First-principles data

We ran r²SCAN+rVV10 on the reaction As-Se + HF → As-F + H-Se of one molecule with one As-Se bond in amorphous As2Se3 (at one 2.4 Å bond picked as typical, with the attacked As bonded to 3 Se, and the leaving Se to 2 As at an angle of 100° to the bond, at the transition state) (remark: a learned potential made the glass; the highest of 2 saddles) and found that its Bader charge on As at the site of attack is 0.96 e, its partial charge (Bader) on the leaving Se is -0.06 e, its q_Bader(F of the molecule) is -0.70 e and its Bader effective charge of the H atom that undergoes transfer is -0.04 e.